Simulation summary

| compound | space group | method | result |
|---|---|---|---|
| Cs2SrThSe4 (cesium strontium thorium selenide) | P2/m | r2SCAN+rVV10 shifted to the HSE06 gap | refractive index at 589 nm (at 43° from c) 2.25; refractive index at 589 nm (along b) 2.35; refractive index at 589 nm (at 26° from a) 2.36 |
| FeAsO2Cl | P21/m | r2SCAN+U shifted to the HSE06 gap | refractive index at 589 nm (nearly perpendicular to the bc plane) 2.02; refractive index at 589 nm (at 5° from c) 2.12; refractive index at 589 nm (along b) 2.15 |
| Tl2GaCrCl6 (thallium gallium chromium chloride) | P-1 | r2SCAN+U+rVV10 shifted to the HSE06 gap | refractive index at 589 nm (at 23° from c) 3.04; refractive index at 589 nm (at 36° from a) 3.48; refractive index at 589 nm (at 10° from b) 3.53 |
| K2TiPoS2 | Cmcm | r2SCAN+rVV10 shifted to the HSE06 gap | refractive index at 589 nm (along a) 2.60; refractive index at 589 nm (along b) 4.52; refractive index at 589 nm (along c) 3.02 |
| SrPb2Br6 (strontium lead bromide) | C2/m | r2SCAN shifted to the HSE06 gap + SOC | refractive index at 589 nm (at 45° from a) 2.17; refractive index at 589 nm (at 42° from c) 2.22; refractive index at 589 nm (along b) 2.23 |
| Ca2FeNb2O8 (calcium iron niobium oxide) | C2/c | r2SCAN+U shifted to the HSE06 gap | refractive index at 589 nm (at 16° from a) 2.17; refractive index at 589 nm (along b) 2.20; refractive index at 589 nm (at 18° from c) 2.23 |
| RbNaMgBr4 | P21/m | r2SCAN+rVV10 shifted to the HSE06 gap | refractive index at 589 nm (along b) 1.70; refractive index at 589 nm (at 5° from a) 1.70; refractive index at 589 nm (nearly perpendicular to the ab plane) 1.71 |
| Ca10InNb5O24 | P1 | r2SCAN shifted to the HSE06 gap | refractive index at 589 nm (at 54° from a) 2.06; refractive index at 589 nm (at 24° from b) 2.08; refractive index at 589 nm (at 30° from c) 2.09 |